Calculated properties

Formula & Space group & Method & Result \\
\hline
SiC3 & Pnma & r2SCAN & ρ 1.62 g/cm³; atomization energy per atom 6.27 eV per atom \\
CoAsTe & #198 & r2SCAN+rVV10 & ρ 8.18 g/cm³; decomposition energy ΔE_d (compound minus competing phases) 30 meV per atom; atomization energy per atom 3.74 eV per atom \\
Mg2InPSe2 & P3m1 & r2SCAN+rVV10 & ρ 3.75 g/cm³; decomposition energy ΔE_d (compound minus competing phases) 55 meV per atom; atomization energy per atom 3.58 eV per atom \\
Co4Sn3Ge3Te6 & R-3 & r2SCAN & ρ 7.32 g/cm³; decomposition energy ΔE_d (compound minus competing phases) 17 meV per atom; atomization energy per atom 3.54 eV per atom \\
ZnNi4O5 & #87 & r2SCAN+U & ρ 6.82 g/cm³; decomposition energy ΔE_d (compound minus competing phases) 23 meV per atom \\
LiAlSiS4 & I-4 & r2SCAN & ρ 2.17 g/cm³; decomposition energy ΔE_d (compound minus competing phases) 18 meV per atom; atomization energy per atom 4.24 eV per atom \\
Cu2SiSe2S & #36 & r2SCAN & ρ 4.90 g/cm³; decomposition energy ΔE_d (compound minus competing phases) 32 meV per atom; atomization energy per atom 3.81 eV per atom \\
TaMo2S6 & #193 & r2SCAN & ρ 5.43 g/cm³; decomposition energy ΔE_d (compound minus competing phases) 13 meV per atom; atomization energy per atom 5.14 eV per atom; electronic DOS g(E_F) 0.37 per eV per atom \\
Sc2Mg3Ga2B8 & #164 & r2SCAN & ρ 3.72 g/cm³; decomposition energy ΔE_d (compound minus competing phases) 145 meV per atom; atomization energy per atom 4.88 eV per atom; electronic DOS g(E_F) 0.37 per eV per atom \\
Li2B & #160 & r2SCAN+rVV10 & ρ 0.94 g/cm³; decomposition energy ΔE_d (compound minus competing phases) 53 meV per atom; atomization energy per atom 3.29 eV per atom; electronic DOS g(E_F) 0.25 per eV per atom \\
Ba3Y4O9 & #155 & r2SCAN & ρ 5.55 g/cm³; decomposition energy ΔE_d (compound minus competing phases) 24 meV per atom; atomization energy per atom 6.47 eV per atom \\
LiTa8Mo4N16 & P4/mmm & r2SCAN & ρ 11.16 g/cm³; decomposition energy ΔE_d (compound minus competing phases) 105 meV per atom; atomization energy per atom 6.67 eV per atom; electronic DOS g(E_F) 0.25 per eV per atom \\
NdTeSe & #129 & r2SCAN+rVV10 & ρ 7.04 g/cm³; decomposition energy ΔE_d (compound minus competing phases) 62 meV per atom; electronic DOS g(E_F) 0.20 per eV per atom \\
La2Ni2O5 & C2/c & r2SCAN+U & ρ 6.89 g/cm³; decomposition energy ΔE_d (compound minus competing phases) 92 meV per atom \\
CaNb3In2 & #123 & r2SCAN & ρ 7.04 g/cm³; decomposition energy ΔE_d (compound minus competing phases) 81 meV per atom; atomization energy per atom 4.57 eV per atom; electronic DOS g(E_F) 0.47 per eV per atom \\
Sc6HfZr6TaN16 & #166 & r2SCAN & ρ 6.30 g/cm³; decomposition energy ΔE_d (compound minus competing phases) 52 meV per atom; atomization energy per atom 6.89 eV per atom; electronic DOS g(E_F) 0.14 per eV per atom \\
BaCd4Al2 & #139 & r2SCAN & ρ 6.36 g/cm³; decomposition energy ΔE_d (compound minus competing phases) 153 meV per atom; atomization energy per atom 2.02 eV per atom; electronic DOS g(E_F) 0.39 per eV per atom \\
ordered Hf0.9375Ti0.0625O2 & #160 & r2SCAN & ρ 10.26 g/cm³; atomization energy per atom 7.69 eV per atom \\
BPH4 & #38 & r2SCAN+rVV10 & ρ 1.27 g/cm³; decomposition energy ΔE_d (compound minus competing phases) -3 meV per atom; atomization energy per atom 3.37 eV per atom \\
AlGe2Si2As & #31 & r2SCAN+rVV10 & ρ 3.87 g/cm³; decomposition energy ΔE_d (compound minus competing phases) 34 meV per atom; atomization energy per atom 4.26 eV per atom \\
AlGeAs & #156 & r2SCAN & ρ 4.20 g/cm³; decomposition energy ΔE_d (compound minus competing phases) 52 meV per atom; atomization energy per atom 3.81 eV per atom \\
Cu3Ga & #194 & r2SCAN & ρ 8.91 g/cm³; decomposition energy ΔE_d (compound minus competing phases) -4 meV per atom; atomization energy per atom 3.74 eV per atom; electronic DOS g(E_F) 0.30 per eV per atom \\
Ca2SnO4 & #55 & r2SCAN+rVV10 & ρ 4.84 g/cm³; decomposition energy ΔE_d (compound minus competing phases) -25 meV per atom; atomization energy per atom 5.54 eV per atom \\
AgAuSb2Te2 & #9 & r2SCAN+rVV10 & ρ 8.02 g/cm³; decomposition energy ΔE_d (compound minus competing phases) 31 meV per atom; atomization energy per atom 3.00 eV per atom \\